Simulation summary

Zn_Ni in Ni₃Pb₂S₂ (R3̄m) (1 of 12 replaced) was studied in MACE-MPA-0 (machine-learned potential), where its substitution energy equals 1.05 eV.
Within LDA, the (110) surface plane of AuCu₄ (I4/m) (16.5 Å thin film) is found to have a workfunction of 4.52 eV.
The (110) surface plane of RbNbS₃ (Cmc2₁) (12.2 Å thin film) was studied in HSE06, where its computed min. direct gap equals 0.968 eV.
Within PET-OMat-S (machine-learned potential), Cu substituting for Ni (next to 4 Mn and 8 Ni) in MnNi6Ga (P4/mmm) (1 in 24) is found to have a substitution energy of 0.16 eV.
Within LDA, neutral Va_Ti (site 1 of 3) in ScTi₅Co₆ (Immm) (supercell of 24 atoms) is found to have a N(E) within ~0.4 eV of EF of 0.907 states/eV per atom, a spin polarisation in the vicinity of the Fermi level of 8.31 %, a net spin magnetization integrated over the cell of 4.848 Bohr magnetons and a highest spin moment of any atom of 0.713 Bohr magnetons.
SrTl₂O₂ (R3̄m) was studied in MACE-MPA-0+D3(BJ) (machine-learned potential), where its C44 equals 3.14 GPa and its Poisson's ratio (Hill) equals 0.315.
TaNi5 (C2/m) was studied in MACE-MPA-0 (machine-learned potential), where its E_f equals -0.24 eV per atom.
Within GGA-PBEsol, americium(II) iodide (AmI₂) (P2₁/c) is found to have a min. internuclear distance of 3.179 Å.
Within GGA-PBEsol, RbLaTl₂Br₆ (R3) is found to have an E_f of -1.59 eV per atom.
Within r²SCAN, the (010) surface plane of Fe₃Si₄ (C2/m) (3.6 Å thin film) is found to have a γ_surf of 1.71 J/m^2.
Within r2SCAN0, Mg₃MoO₆ (R3̄) is found to have a computed largest energy gap near the Fermi level of 4.830 eV and a computed energy gap between occupied and unoccupied states of 4.830 eV.
Within HSE06, SrCa₂Cu₃O₆ (C2/m) is found to have a N(E) within ~0.4 eV of EF of 0.146 states/eV per atom, a maximum phonon frequency at Γ (simulation cell) of 564.8 1/cm and a formation energy referenced to the P4/mmm phases of SrCuO₂ and CaCuO₂ of 8.661 meV/atom.
Within PET-MAD-S 1.6+D3(BJ) (machine-learned potential), neutral Va_S in Sb₄Te₂S (R3̄m) (28-site supercell, all Δμ = 0 relative to the elemental phases) is found to have an energy of formation of 1.72 eV.
Within HSE06, Cs₄TlCl₅ (I4) is found to have a mean atomic volume of 42.0 Å3/atom.
Within PBE0, LiNbO3-type ZnTiO3 (R3c) is found to have a computed largest energy gap near the Fermi level of 5.427 eV and a computed energy gap between occupied and unoccupied states of 5.427 eV. In experiments on ZnTiO3 (R-3), the band gap is 3.1 eV.
Mo_Ta in Ta₂V₃Ni (R3̄m) (1 of 8 replaced) was studied in r²SCAN, where its N(E) within ~0.4 eV of EF equals 1.071 states/eV per atom.